First-principles data

With r²SCAN, we obtain for YMn3Ga9 in C2/m (+3% uniaxial strain along [001], other dimensions held) (remark: doubtful) an energy relative to the unstrained cell of 5.554 meV/atom and a uniaxial stress, positive in tension of 3.404 GPa.

With MACE-MPA-0+D3(BJ) (machine-learned potential), we obtain for Sb4Ta2O11 in P-1, No. 2 (biaxially strained by +1.5% in the (001) plane) an energy relative to the unstrained cell of 3.595 meV/atom and a mean in-plane stress, positive in tension of 2.417 GPa.

Calculations on Nb4InSnC2 in P-6m2, No. 187 with r²SCAN yield an energy of formation of -0.53 eV per atom.

Calculations on Ni2RhAl4 in R-3m, No. 166 (in the Ir2RhAl4 lattice) with HSE06 yield a theoretical band gap of 0.00 eV.

Calculations on MnPd5Bi in P4/mmm, No. 123 (all spins aligned parallel) with LDA (VWN) yield a largest spin moment on one atom of 3.836 μB.

With LDA, we obtain for Sn2HfF8 in C2/m, No. 12 (biaxially strained by -0.75% in the (001) plane) a theoretical smallest direct gap of 3.907 eV.

Calculations on NdPt2Si2 in I4/mmm, No. 139 with PBEsol yield a net moment of 0.68 μB per atom.

With HSE06+D3, we obtain for SrPtCl6 in R-3m (remark: doubtful: it relaxed to a cell whose proportions differ from the given one's by over 8%) a theoretical smallest direct gap of 3.160 eV and a hole mass (harmonic mean over directions) of 2.350 m_e.

Calculations on MnB4 in Pnnm, No. 58 (+1.5% strain applied along the [001] axis) with PBEsol yield a longest distance from Mn to its first shell of neighbours of 2.233 Å and a mean transverse strain of -0.237 %.

Calculations on Sn4Se3Te in Cmmm, No. 65 (biaxially strained by -2.4% in the (010) plane) with mBEEF yield an energy relative to the unstrained cell of 14.74 meV/atom and a mean in-plane stress, positive in tension of -3.470 GPa.

Calculations on LiIBr2 in R-3m, No. 166 with PBEsol yield a volume of 30.3 Å³ per atom.

Calculations on Lu2ZnGe2 in Immm (on the lattice of Lu2ZnSi2) with BLYP yield a density of states within about 0.2 eV of the Fermi level of 0.618 states/eV per atom.

With MACE-MPA-0 (machine-learned potential), we obtain for Rb2RuI6 in Fm-3m a bulk modulus of 8 GPa.

Calculations on U2Nb in P6/mmm, No. 191 with PET-MAD-S 1.6 (machine-learned potential) yield a volume of 18.8 Å³ per atom.

With mBEEF, we obtain for Hf5Cd4Al in P4/mmm a density of states within about 0.2 eV of the Fermi level of 0.855 states/eV per atom.

With HSE06, we obtain for Hf2CoCu3Al2 in P3m1, No. 156 (+1.6% uniaxial deformation along [11-20], cell otherwise fixed) a theoretical band gap of 0.00 eV.

Calculations on a 2D form of AsTeCl with r²SCAN yield a theoretical smallest direct gap of 2.280 eV.

With r2SCAN+D3(BJ)+SOC, we obtain for S in Cmme, No. 67 a theoretical band gap of 1.17 eV. Experimentally, S (Fddd) has a band gap of 2.5 eV.

Calculations on ScTiCu4In2 in P4/mmm, No. 123 (33% unlike-species pairs, P4/mmm ordering) with r²SCAN yield a volume of 16.2 Å³ per atom.

With rVV10, we obtain for ZnCoSe2 in P-4m2, No. 115 (remark: not the ground state) a lowest optical phonon at the zone centre (negative if imaginary) of 68.12 cm⁻¹.

Calculations on W2Ta3Ni in P4/mmm with PBEsol yield a volume of 15.7 Å³ per atom.

Calculations on Pd2Co8Ni in C2/m, No. 12 with HSE06 yield a net moment of 1.57 μB per atom.

Calculations on rutile VO2 in P42/mnm, No. 136 (-1.5% strain applied along the [110] axis) with r²SCAN yield a mean transverse strain of 0.230 %.

With HSE06, we obtain for CrTa4ZrB6 in P2/m an energy of formation of -0.46 eV per atom.

Calculations on WCo2Ni in P4/mmm with LDA yield a mean Fermi velocity of 2.486 10⁵ m/s.

Calculations on PbGe3Te4 in R3m, No. 160 (at p = 2 GPa) with QSGW yield a theoretical smallest direct gap of 0.868 eV and a median energy of the optical transitions of 2.262 eV.

With MACE-MPA-0 (machine-learned potential), we obtain for Nb3Ni4 in I4/mmm, No. 139 an elastic constant C44 of 81.65 GPa and a Poisson's ratio (Hill average) of 0.341.

With HSE06, we obtain for KCaSbCl6 in P312, No. 149 an energy of formation of -1.72 eV per atom.

With HSE06, we obtain for Ta2Pt2AlIn in P-4m2, No. 115 a theoretical band gap of 1.36 eV.

Calculations on SnPd2Te3Se3 in P3m1, No. 156 with LDA yield a density of states within about 0.2 eV of the Fermi level of 0.510 states/eV per atom.

With PBEsol, we obtain for CdMg5S5Se in P3m1, No. 156 an elastic constant C13 of 42.58 GPa, an elastic constant C33 of 79.37 GPa, an elastic constant C44 of 15.81 GPa, a Poisson's ratio (Hill average) of 0.365, a longitudinal speed of sound in a polycrystal of 5.329 km/s and a transverse speed of sound in a polycrystal of 2.460 km/s.

With r2SCAN+D3(BJ), we obtain for CuCdGaS3 in Cm, No. 8 (57% unlike-species pairs, P1 ordering) a hole mass (harmonic mean over directions) of 0.421 m_e and an energy relative to the Cm order of 14.68 meV/atom.